Computed values

1. ScAlO3 (scandium aluminate) in Cm, biaxial ε∥ = +0.75%, (100) plane: DFT-PBEsol maximum first-shell bond length around aluminum 2.144 angstrom, strain perpendicular to the (100) plane -0.909 %
2. Y3In4AlN8 in C222, uniaxial strain ε = +1.5% along [100]: DFT-PBEsol maximum first-shell bond length around aluminum 2.263 angstrom, strain averaged over the two transverse directions -0.346 %
3. AlGaB2N4 in Amm2, uniaxial strain ε = +1% along [001]: DFT-PBEsol maximum first-shell bond length around aluminum 1.858 angstrom, strain averaged over the two transverse directions -0.284 %
4. IrCu2Al6 in P2/m, under an applied pressure of 8 GPa: DFT (r2SCAN) maximum first-shell bond length around aluminum 2.931 angstrom, change in cell volume -5.870 %
5. In2Al3P2As3 in Cm, uniaxial strain ε = +2.4% along [001]: DFT-PBE maximum first-shell bond length around aluminum 2.521 angstrom, strain averaged over the two transverse directions -0.471 %
6. In2AlAs2Sb in Imm2: DFT-PBE maximum first-shell bond length around aluminum 2.674 angstrom
7. Co2CuAl3 in C2/m, biaxial ε∥ = -1.2%, (001) plane: DFT-PBE maximum first-shell bond length around aluminum 2.730 angstrom, strain perpendicular to the (001) plane 0.854 %
8. Fe3Ni3AlSb in Amm2, biaxial ε∥ = -0.75%, (001) plane: DFT-PBEsol maximum first-shell bond length around aluminum 2.629 angstrom, strain perpendicular to the (001) plane 0.641 %
9. Ga4Al2PAs5 in Cm, biaxial ε∥ = -1.5%, (100) plane: DFT-PBEsol maximum first-shell bond length around aluminum 2.450 angstrom, strain perpendicular to the (100) plane 0.757 %
10. AlTaO4 (aluminium tantalate) in Cmc21, biaxial ε∥ = +2.25%, (001) plane: DFT-PBEsol maximum first-shell bond length around aluminum 1.938 angstrom, strain perpendicular to the (001) plane -2.453 %
11. YScAl2N4 in Cmmm, under an applied pressure of 8 GPa: DFT-PBE maximum first-shell bond length around aluminum 2.209 angstrom, change in cell volume -3.771 %
12. InGaAl2As3Sb in P21, under an applied pressure of 3 GPa: DFT-PBEsol maximum first-shell bond length around aluminum 2.596 angstrom, change in cell volume -4.205 %
13. AlCu in P-1, -2% uniaxial strain along [001]: DFT (r2SCAN) maximum first-shell bond length around aluminum 3.064 angstrom, strain averaged over the two transverse directions 0.570 %
14. Al3P2As in C222: DFT-PBEsol maximum first-shell bond length around aluminum 2.440 angstrom
15. ScLuAl2O6 in P21/c, under an applied pressure of 9 GPa: DFT (r2SCAN) maximum first-shell bond length around aluminum 1.879 angstrom, change in cell volume -6.120 %
16. Ga3AlAs4 in Amm2, under an applied pressure of 6 GPa: DFT-PBE maximum first-shell bond length around aluminum 2.420 angstrom, change in cell volume -7.516 %